Calculations on the (011) twin boundary in monoclinic ZrO2 with r2SCAN (remark: not checked against measurements; may depend on the cell's size) yield a grain boundary energy of 0.606 J/m² and an excess volume per area of -0.15 Å.
With r2SCAN, we obtain for the asymmetric 22.6° grain boundary (13 -11 3)/(7 13 -9) (Σ13) in fluorite NiSi2 (remark: not checked against measurements) a grain boundary energy of 1 J/m².
With PBEsol, we obtain for Σ3 [11̄0] asymmetric tilt grain boundary with (11 11 7̄)/(1̄ 1̄ 17) boundary planes in fcc Al (remark: the same calculation in r2SCAN missed its lab check; a lower structure may exist) a grain boundary energy of 0.387 J/m².
With RPBE, we obtain for the Σ7 (321)[-111] symmetric tilt grain boundary in rock-salt TaC (remark: not checked against measurements) a grain boundary energy of 2.223 J/m².
Calculations on the (10-15)[1-210] symmetric tilt grain boundary in hcp Re with RPBE (remark: the same calculation in r2SCAN missed its lab check; may depend on the cell's size) yield a grain boundary energy of 1.566 J/m².
With r2SCAN, we obtain for the asymmetric Σ3 [11̄0] tilt grain boundary with (552)/(112) boundary planes in fcc Cu (remark: this method missed its lab check) a grain boundary energy of 0.318 J/m² and an excess volume per area of 0.10 Å.
Calculations on the Σ37 (610)[001] symmetric tilt grain boundary in bcc Mo with RPBE (remark: the same calculation in r2SCAN missed its lab check) yield a grain boundary energy of 1.699 J/m².
Calculations on the Σ7 (41-50)[0001] symmetric tilt grain boundary in hcp Ru with r2SCAN (remark: this method missed its lab check) yield a grain boundary energy of 2.053 J/m² and an excess volume per area of 0.29 Å.
Calculations on the asymmetric Σ3 (221̄)/(001)[11̄0] tilt grain boundary in CsCl-type IrAl with r2SCAN (remark: not checked against measurements) yield a grain boundary energy of 1.047 J/m² and an excess volume per area of 0.41 Å.
Calculations on the asymmetric [111] tilt grain boundary in fcc Ir with misorientation angle 49.1° and boundary planes (0 1 1̄)/(4̄ 5 1̄) with RPBE (remark: not checked against measurements) yield a grain boundary energy of 1.6 J/m².
Calculations on the (313) twin in C54 TiSi₂ (with a the shortest axis and c the longest) with PBEsol (remark: not checked against measurements) yield a grain boundary energy of 1.441 J/m².
With HSE06, we obtain for the Σ13 (431)[-111] symmetric tilt grain boundary in rock-salt MgO (remark: not checked against measurements) a grain boundary energy of 2.416 J/m².
Calculations on the (314̄1) twin grain boundary in WC-structure TaN with PBEsol (remark: not checked against measurements) yield a grain boundary energy of 3.202 J/m².
Calculations on the Σ3 (77-5)/(-1 -1 11)[1-10] asymmetric tilt grain boundary in fcc Rh with PBEsol (remark: the same calculation in r2SCAN missed its lab check) yield a grain boundary energy of 1.362 J/m².
Calculations on the Σ87 (11 -7 2)[11-2] symmetric tilt grain boundary in bcc W with RPBE (remark: the same calculation in r2SCAN missed its lab check) yield a grain boundary energy of 2.579 J/m².
Calculations on the Σ33 (441)[1-10] symmetric tilt grain boundary in CsCl-type RhAl with RPBE (remark: not checked against measurements) yield a grain boundary energy of 1.367 J/m².
With r2SCAN, we obtain for the (110) twin boundary in MnP-type NiSi (remark: not checked against measurements) a grain boundary energy of 0.647 J/m² and an excess volume per area of -0.05 Å.
With PBEsol, we obtain for the Σ25 (430)[001] symmetric tilt grain boundary in diamond-cubic Ge (remark: not checked against measurements; may depend on the cell's size) a grain boundary energy of 0.458 J/m².
Calculations on the Σ17 (410)[001] symmetric tilt grain boundary in fluorite CoSi2 with PBEsol (remark: not checked against measurements; may include another fault beside the boundary; a lower structure may exist) yield a grain boundary energy of 1.146 J/m².
With PBEsol, we obtain for the (32-54) twin boundary in WC-type MoP (remark: not checked against measurements) a grain boundary energy of 1.824 J/m².
With RPBE, we obtain for the Σ37 (743)[-111] symmetric tilt grain boundary in CsCl-type RuAl (remark: not checked against measurements; may depend on the cell's size) a grain boundary energy of 1.202 J/m².
With PBEsol, we obtain for the Σ65 (810)[001] symmetric tilt grain boundary in diamond-cubic Si (remark: not checked against measurements) a grain boundary energy of 0.613 J/m².
With r2SCAN, we obtain for the (213) twin boundary in β-Sn (remark: this method missed its lab check; r2SCAN puts another bulk phase lower; a lower structure may exist; may depend on the cell's size; sensitive to the k-points) a grain boundary energy of 0.235 J/m² and an excess volume per area of 0.34 Å.
With RPBE, we obtain for the asymmetric 40.5° grain boundary (5 -14 3)/(-5 -13 6) (Σ23) in fcc Au (remark: not checked against measurements; sensitive to the k-points) a grain boundary energy of 0.35 J/m².